Calculated properties

compound; space group; theory; remark; magnetic moment [Bohr magnetons per atom]
Na2Zn2Si2O7; Ama2; DFT-r2SCAN; -; 0.0
Sr2(CN2)F2; P-3m1; DFT-r2SCAN; -; 0.0
Ca2Mn2C3; C2/m; DFT-r2SCAN; -; 0.0
Mg2BN2Cl; C2/c; DFT-r2SCAN; -; 0.0
MgVO3; Cmcm; r²SCAN+U; the magnetic order is undecided; 0.0
Ga4VO8; C2/m; DFT-HSE06; the magnetic order is undecided; 0.1
Ni2FeAl; Fm-3m; DFT-r2SCAN; -; 0.9
Ti3Co5; Cmmm; DFT-r2SCAN; -; 0.6